Calculations on the polar Pca2₁ phase of HfO2 with 3.12 cat.% Sc and 3.12 cat.% P (zero external stress, random alloy modelled by one Hf30ScPO64 SQS) with LDA (remark: not checked against measurements) yield a unit-cell dimension a of 5.186 angstrom, a b of 4.975 angstrom and a c-axis length of 5.004 angstrom.
Calculations on layered hexagonal (held flat) AlN with Ca on 16.7% of the cation sites and Zr on 16.7% of the cation sites (clamped to the wurtzite phase's (0001) plane at -1% biaxial strain, one quasi-random Al32Ca8Zr8N48 cell) with r²SCAN+rVV10 (remark: not checked against measurements) yield a unit-cell dimension a of 3.273 angstrom and a c-axis length of 4.752 angstrom.
With GGA-PBEsol, we obtain for Zn/W co-substituted anatase TiO2 with 1 Zn and 1 W on the Ti sublattice per 16 f.u. (Pmm2 symmetry, lowest in energy of the configurations tested, relaxed at zero stress, axes as in ideal anatase (a ≤ b)) (remark: not checked against measurements) a length of lattice vector a of 3.772 angstrom, a lattice constant b of 3.784 angstrom, a cell length c of 9.629 angstrom and a formula-unit volume of 34.35 Å^3.
With LDA, we obtain for layered hexagonal phase of GaN containing beryllium at 12.5% and hafnium at 12.5% of the cation sites, constrained to stay flat (zero external stress, random alloy modelled by one Ga36Be6Hf6N48 SQS) (remark: not checked against measurements) a unit-cell dimension a of 3.284 angstrom and a c-axis length of 4.671 angstrom.
With r²SCAN+rVV10, we obtain for HfS2 (hafnium disulfide) (space group P-3m1) (1T structure) a length of lattice vector a of 3.628 angstrom and a unit cell dimension c of 5.874 angstrom.
Calculations on layered hexagonal phase of AlN containing strontium at 12.5% and tin at 12.5% of the cation sites, constrained to stay flat (zero external stress, random alloy modelled by one Al36Sr6Sn6N48 SQS) with LDA (remark: not checked against measurements) yield a unit-cell dimension a of 3.484 angstrom and a c-axis length of 4.272 angstrom.
With r²SCAN, we obtain for zinc blende GaN with Ca on 18.8% of the cation sites and compensating vacancies on 6.25% of the N sites (stress-free, one quasi-random Ga39Ca9N45 cell) (remark: not checked against measurements) a unit-cell dimension a of 4.628 angstrom.
With GGA-PBEsol, we obtain for the polar Pca2₁ phase of Hf0.5Zr0.5O2 with 6.25 cat.% Sc and 6.25 cat.% P (zero external stress, random alloy modelled by one Hf14Zr14Sc2P2O64 SQS) (remark: not checked against measurements) a unit-cell dimension a of 5.243 angstrom, a b of 5.003 angstrom and a c-axis length of 5.066 angstrom.
With r²SCAN, we obtain for layered hexagonal phase of AlN containing magnesium at 16.7% and silicon at 16.7% of the cation sites, constrained to stay flat (on a wurtzite-phase (0001) template at -2% epitaxial strain, single quasirandom Al32Mg8Si8N48 supercell) (remark: not checked against measurements) a unit-cell dimension a of 3.058 angstrom and a c-axis length of 4.752 angstrom.
Calculations on ZB GaN containing 25% zinc and 25% germanium (cation basis) (zero external stress, random alloy modelled by one Ga24Zn12Ge12N48 SQS) with r²SCAN (remark: not checked against measurements) yield a unit-cell dimension a of 4.506 angstrom.
With GGA-PBEsol, we obtain for rock salt GaN with Be on 4.17% of the cation sites and Hf on 4.17% of the cation sites (stress-free, one quasi-random Ga44Be2Hf2N48 cell) (remark: not checked against measurements) a unit-cell dimension a of 4.239 angstrom.
With LDA, we obtain for anatase TiO2:Er,H (1 Er replacing Ti, 1 interstitial H, 16-formula-unit cell) (lowest-energy config. found, stress = 0, SG Pm, ideal anatase axes a ≤ b) (remark: not checked against measurements) a length of lattice vector a of 3.759 angstrom, a lattice constant b of 3.760 angstrom, a cell length c of 9.632 angstrom, a formula-unit volume of 34.03 Å^3 and a maximum deviation from 90° of the angles between lattice vectors of 0.4 degrees.
Calculations on rock salt Al0.67Sc0.33N with P on 4.17% of the anion sites (stress-free, one quasi-random Al32Sc16P2N46 cell) with r²SCAN (remark: not checked against measurements) yield a unit-cell dimension a of 4.272 angstrom.
Calculations on In-doped layered hexagonal GaN (8.33% of cation sites, layers held flat) (on a wurtzite-phase (0001) template at 0% epitaxial strain, single quasirandom Ga44In4N48 supercell) with GGA-PBEsol (remark: not checked against measurements) yield a unit-cell dimension a of 3.212 angstrom and a c-axis length of 5.149 angstrom.
With r²SCAN+rVV10, we obtain for layered hexagonal (held flat) AlN with Ca on 8.33% of the cation sites and Sn on 8.33% of the cation sites (stress-free, one quasi-random Al40Ca4Sn4N48 cell) (remark: not checked against measurements) a unit-cell dimension a of 3.377 angstrom and a c-axis length of 4.294 angstrom.
With r²SCAN, we obtain for layered hexagonal (held flat) AlN with Ca on 8.33% of the cation sites and Ti on 8.33% of the cation sites (clamped to the wurtzite phase's (0001) plane at -3% biaxial strain, one quasi-random Al40Ca4Ti4N48 cell) (remark: not checked against measurements) a unit-cell dimension a of 3.088 angstrom and a c-axis length of 4.819 angstrom.
With r²SCAN, we obtain for layered hexagonal phase of AlN containing zinc at 8.33% and titanium at 8.33% of the cation sites, constrained to stay flat (on a wurtzite-phase (0001) template at 0% epitaxial strain, single quasirandom Al40Zn4Ti4N48 supercell) (remark: not checked against measurements) a unit-cell dimension a of 3.141 angstrom and a c-axis length of 4.477 angstrom.
Calculations on the polar Pca2₁ phase of ZrO2 with 6.25 cat.% Ba and 12.5 cat.% Ta (zero external stress, random alloy modelled by one Zr26Ta4Ba2O64 SQS) with GGA-PBEsol (remark: not checked against measurements) yield a unit-cell dimension a of 5.289 angstrom, a b of 5.089 angstrom and a c-axis length of 5.092 angstrom.
Calculations on layered hexagonal phase of AlN containing calcium at 16.7% and titanium at 16.7% of the cation sites, constrained to stay flat (on a wurtzite-phase (0001) template at +2% epitaxial strain, single quasirandom Al32Ca8Ti8N48 supercell) with r²SCAN+rVV10 (remark: not checked against measurements) yield a unit-cell dimension a of 3.315 angstrom and a c-axis length of 4.453 angstrom.
With GGA-PBEsol, we obtain for zinc-blende ZnO doped with 8.33% Na on the cation sublattice and compensated by 4.17% vacancies on the O sublattice (zero external stress, random alloy modelled by one Zn44Na4O46 SQS) (remark: not checked against measurements) a unit-cell dimension a of 4.580 angstrom.
Calculations on polar orthorhombic (Pca21) HfO2 with La on 3.12% of the cation sites and H on 1.56% of the anion sites (stress-free, one quasi-random Hf31LaO63H cell) with r²SCAN+rVV10 (remark: not checked against measurements) yield a unit-cell dimension a of 5.243 angstrom, a b of 5.035 angstrom and a c-axis length of 5.062 angstrom.
With GGA-PBEsol, we obtain for sphalerite-type Al0.67Sc0.33N with 8.33% Zn occupancy of the cation sites and 8.33% O occupancy of the anion sites (zero external stress, random alloy modelled by one Al28Sc16Zn4N44O4 SQS) (remark: not checked against measurements) a unit-cell dimension a of 4.545 angstrom.
Calculations on Ge (germanium) (space group P63/mmc) (hexagonal-diamond structure) with GGA-PBEsol yield a length of lattice vector a of 3.997 angstrom and a unit cell dimension c of 6.593 angstrom.
Calculations on Y,Gd-codoped polar orthorhombic (Pca2_1) ZrO2 with Y on 3.12% and Gd on 3.12% of the cation sites and compensating vacancies on 1.56% of the O sites (zero external stress, random alloy modelled by one Zr30YGdO63 SQS) with LDA (remark: not checked against measurements) yield a unit-cell dimension a of 5.223 angstrom, a b of 5.032 angstrom and a c-axis length of 5.061 angstrom.